short-circuited Al/PbZr0.5Ti0.5O3/Al heterostructure (tetragonal P4mm film, all layers (001)-oriented), 17 cation planes thick, ending in PbO, ordered alloy, fcc Al strained to fit the film, abrupt single-domain model, planes counted from the interface that the polarization points away from; r2SCAN+rVV10 (remark: not checked against measurements; an electrode reconstructed); out-of-plane component of the cation–anion relative polar displacement for cation layer 1 0.57 Å; out-of-plane component of the cation–anion relative polar displacement for cation layer 2 0.32 Å; out-of-plane component of the cation–anion relative polar displacement for cation layer 3 0.45 Å; out-of-plane component of the cation–anion relative polar displacement for cation layer 4 0.34 Å; out-of-plane component of the cation–anion relative polar displacement for cation layer 5 0.45 Å; out-of-plane component of the cation–anion relative polar displacement for cation layer 6 0.34 Å
fcc Ir(100) capped with a thin melt-quenched SiC layer, layer areal density 44 atoms/nm², average of 2 samples, 118 Å² in-plane cell; DFT (r2SCAN) (remark: not checked against measurements; a learned potential made the layer); share of surface-reflected electrons that conserve k∥ 0.45; R_inter (fraction of electrons reflected into another band) 0.38
LiTaO3 (R3c), LiNbO3 prototype, [2-1-10] tensile loading, all other stresses zero; DFT (PBEsol) (remark: not checked against measurements); critical engineering strain εc at peak tensile stress 8.7 %
a-In-Ga-O (cation ratio In:Ga = 1:5), Ga atom (bonded to 4 O; 2.80 Å from the defect) at an O vacancy holding two H (charge +2; as one H on metal and a hydroxyl; the missing O was bonded to 3 Ga; nearest metals Ga at 2.0 Å, Ga at 2.2 Å, Ga at 2.6 Å, Ga at 3.2 Å and Ga at 3.4 Å); LAK on r2SCAN geometries (remark: such values missed their lab check; a learned potential made the glass); ⁷¹Ga quadrupole coupling constant (C_Q) 10.2 MHz
S impurity at the fcc Ir Σ9 (221)[1-10] symmetric tilt GB, occupying Ir lattice sites, 4.51 solutes per nm²; LAK + Landauer transport (remark: the same calculation in r2SCAN missed its lab check on pure metals' clean boundaries; may not be converged); segregation-induced change in GB specific resistance 0.157 fΩ m²; specific resistance (resistance × area) 0.832 fΩ m²; ⟨R⟩, average electron reflection probability 61.5 %; Landauer conductance divided by cross-sectional area 0.7398 ×10¹⁵ S/m²
amorphous Si3N4 with surface densities of 4.3 NH2 and 4.3 NH per nm², reaction N-H* + Hf(MeCp)2Me(OMe) → N-Hf(MeCp)2Me* + MeOH (Hf(MeCp)2Me(OMe) = methoxo(methyl)bis(methylcyclopentadienyl)hafnium) at a full inhibitor layer of acetylacetone (enol) (bound by Hacac + NH2* → C5H7O2* + NH3; 3.4 per nm²), less one molecule per cell,, 1.16 nm² of surface per supercell; ωB97M-V//r2SCAN+rVV10 (remark: not checked against measurements; a spectator ligand has slipped on or left its metal; its edge-sharing tetrahedra may be unusually reactive; one patch of a glass that a learned potential made; the slab has a lower form); ΔEr for forming the adsorbed products from the non-interacting reactants 2.10 eV
amorphous HfO2 with 6.7 OH per nm², HfI4 adsorbed on a full inhibitor layer of butanethiol (bound by BuSH + OH* → C4H9S* + H2O; 3.3 per nm²), less one molecule per cell,, 1.19 nm² cell; HSE06-D3(BJ)//r2SCAN+rVV10 (remark: not checked against measurements; one patch of a glass that a learned potential made); molecular E_ads, negative for exothermic adsorption -2.02 eV
H-covered Si(001)-2×1, strained by −3.0% in its plane, reaction C (second layer) + Si (top layer) → C (top layer) + Si (second layer) (direct exchange between the top two layers; the two bonded atoms swap places directly, with no adatom or vacancy to help), 2.22 nm² cell; RPBE//r2SCAN+rVV10 (remark: not checked against measurements); reaction energy ΔE -0.22 eV
copper atom in place of scandium at the Σ5 [001](310) symmetric tilt grain boundary in L12 Al3Sc, substitutional at a Sc site 1.6 Å from the GB plane, one solute per 1.06 nm²; DFT (r2SCAN) (remark: not checked against measurements); ΔE_seg from a substitutional site in bulk Al3Sc (negative = attractive) -0.63 eV
Ti at the coincidence interface of Ru(0001) with Al-terminated α-Al2O3(0001), one solute atom per 0.76 nm², matched at 3:1 surface cells, rotated by 30°, Al2O3 strained by -1.6% and -1.6%; DFT (r2SCAN) (remark: this method missed its lab check; an idealized interface, with no sites tried inside the Al2O3; the cell's two interfaces act on each other across the thin layer); Δ(2γ_int) per solute atom in the Rice-Wang model, solute on the Ru fracture surface (negative = embrittling) 0.17 eV; change in the Griffith work of interfacial separation due to the solute (solute on the Ru fracture surface) 0.04 J/m2
wurtzite Al0.75Sc0.25N with La on 16.7% of the cation sites, (0001) film at -1% biaxial strain, one quasi-random Al28Sc12La8N48 cell, lowest unconstrained path found for polarization reversal in 48 formula units; HSE06 on r2SCAN+rVV10 geometries (remark: not checked against measurements; the path passes a structure below both polar states; the saddle is unconfirmed); transition-state energy for polarization switching, relative to the initial polar state 18.0 meV per formula unit
gas-phase dissociative electron attachment e⁻ + HfCp(OH) → HfCp⁻ + OH; PBE0-D3(BJ)//ωB97X-D3(BJ) (remark: not checked against measurements); thermodynamic threshold energy at 0 K 5.12 eV
nitrided SiO2 on Si(001), N dangling bond (backed by two Si) with Se in place of the N (charge 0; 2.1 Å into the amorphous SiO2 from the interface; nearest its centre are Se at 0.0 Å, Si at 2.2 Å and Si at 2.2 Å) in a stack; PBEsol on HSE06 geometries (remark: atoms' shifts narrowly missed their lab check; one small model of the interface); defect-induced ΔEB(Si 2p) (initial state, averaged over 2 atoms 2.2 Å from the defect center) 0.30 eV; defect-induced O 1s BE shift without final-state effects (one atom 3.0 Å from the defect center, 3rd highest signed value of the 3 site types there) -0.17 eV; initial-state O 1s core-level shift (CLS) in binding energy due to the defect for a single atom at 3.0 Å from its centre (2nd highest in value of 3 inequivalent sites there) -0.01 eV; initial-state O 1s core-electron binding energy shift (ΔCEBE) induced by the defect on one atom lying 3.0 Å from its centre, the highest in value of 3 classes at that radius 0.14 eV; initial-state O 1s BE shift due to the defect for the atom with the lower of 2 distinct values 3.1 Å from its center -0.10 eV; defect-induced O 1s BE shift without final-state effects (one atom 3.1 Å from the defect center, higher signed value of the 2 site types there) 0.06 eV
PtSi (102) surface (Pnma), outer planes as cut: Pt/Pt/Si/Pt at depths of 0.0/0.6/1.2/1.3 Å, axes: 5.7 × 3.6 × 6.0 Å; RPBE//rev-vdW-DF2 (remark: not checked against measurements); E_surf (at mid-range chemical potentials) 1.2 J/m2
Ta2AlC MAX phase (P63/mmc), (10-11) top surface, current along [-12-10], single crystal with fully diffuse surfaces; r2SCAN + a Boltzmann size-effect model (remark: not checked against measurements; its bulk resistivity comes from a calculation that missed its lab check); resistivity at 295 K for a film thickness of 5 nm 17.9 μΩ·cm; resistivity at 295 K for a film thickness of 10 nm 14.2 μΩ·cm; resistivity at 295 K for a film thickness of 20 nm 12.0 μΩ·cm
anatase-structured TiO2, film orientation: (112), biaxial strain: +1%, space group: C2/c, axes: ideal anatase cell with a ≤ b; DFT-LDA (remark: the same calculation in r2SCAN+rVV10 missed its lab check; r2SCAN+rVV10 missed a lab check of how strain shifts anatase's soft mode); polar soft-mode frequency ωSM along a 236 1/cm; wavenumber of the soft transverse optical phonon polarised along b 236 1/cm; soft phonon frequency for polarization along c 341 1/cm; proportion of the ionic dielectric response along a arising from the soft phonon 0.41; soft-mode fraction of the ionic dielectric tensor component ε_ion,bb 0.41; soft-mode fraction of the ionic dielectric tensor component ε_ion,cc 0.99
amorphous SiO2 with 4.1 OH per nm², reaction O-[C2H6ClSi]* + Hf(NMe2)4 → O-Hf(NMe2)3* + [C2H6ClSi]NMe2 (Hf(NMe2)4 = tetrakis(dimethylamido)hafnium) at a full inhibitor layer of dichlorodimethylsilane (bound by SiMe2Cl2 + H* → SiC2H6Cl* + HCl; 2.8 per nm²), less one molecule per cell,, 1.45 nm² cell; r2SCAN+rVV10 (remark: not checked against measurements; from a constrained structure, not a true saddle; one patch of a glass that a learned potential made; the slab has a lower form; the true top may be higher); transition-state energy relative to the separated reactants -0.10 eV; barrier height measured from the adsorbed state 0.71 eV
w-AlN, Ni_Al, spin magnetic moments of 2 and 3 μB in charge states +1 and 0, respectively; HISS (remark: such barriers missed their lab check, and real ones can be far lower); classical h⁺ capture barrier (CCD curve crossing, q_initial = 0) 0.01 eV; hole capture barrier from Marcus theory (initial charge state 0) 0.02 eV
decomposition of surface-bound SiBr2CH3 to surface-bound CH3 and SiBr2 on silicon-terminated Mo3Si(110); harmonic transition-state theory on RPBE//rev-vdW-DF2; log10 k_fwd (s⁻¹) at 200 °C 0.0; log10 k_fwd (s⁻¹) at 300 °C 2.2; log10 k_fwd (s⁻¹) at 400 °C 3.7; log10(k_rev/s⁻¹) at 300 °C, per site at unit coverages 3.6
B1 MgO, N_O; hybrid DFT (HSE06) (remark: not checked against measurements); photoluminescence linewidth at room temperature for recombination of a conduction-band electron with the defect in charge state 0 0.76 eV
Al3Ti (211) surface (I4/mmm), outer planes as cut: Al/Ti/Al/Al at depths of 0.0/0.4/0.8/1.3 Å, axes: 3.8 × 3.8 × 8.6 Å; r2SCAN+rVV10//rev-vdW-DF2 (remark: not checked against measurements); E_surf (at mid-range chemical potentials) 2.2 J/m2
In-Ga-Zn oxide (amorphous, 5:1:6 metal atomic ratio), In atom (with a share of the trapped electrons; neighbours O at 2.11, 2.14, 2.22 and 2.28 Å; nearest metal In at 3.09 Å; 3.44 Å from the defect) at interstitial H (charge -1; as a hydroxyl; nearest metals In at 2.5 Å, In at 2.6 Å, Zn at 2.6 Å, Zn at 2.7 Å and In at 2.9 Å); DFT (r2SCAN) (remark: such values missed their lab check, which had only other elements; a learned potential made the glass; it may ionize in a larger cell; metals trap two of the electrons, and in HSE06 such forms are almost never as stable as charge +1; includes a lasting rearrangement of the glass; the sign means little, as η is near 1); ¹¹⁵In nuclear quadrupole coupling constant (C_Q) 165 MHz; EFG asymmetry parameter η 0.97
Cl substituting for W at the coincidence interface of tetragonal WSi2(110) with Si-terminated 3C-SiC(111), one solute atom per 0.71 nm², matched at 4:9 surface cells, rotated by 0.2°, SiC strained by -1.7% and -2.5%; DFT (r2SCAN) (remark: not checked against measurements; an idealized interface, with no sites tried inside the SiC; the solute relaxes over 1 Å off that site); energy change on moving the solute from a substitutional site in bulk WSi2 to the most stable segregation site -4.03 eV
reaction 2 MoO2Cl2(g) → Mo(s) + MoCl4(g) + 2 O2(g); optB88-vdW//rev-vdW-DF2 (remark: this method missed its lab check, putting depositions too far uphill); reaction energy (electronic) 10.42 eV; free energy of reaction, ΔGr, at 200 °C and a partial pressure of 1 bar for each gas 9.68 eV; free energy of reaction, ΔGr, at 300 °C and a partial pressure of 1 bar for each gas 9.54 eV; free energy of reaction, ΔGr, at 400 °C and a partial pressure of 1 bar for each gas 9.39 eV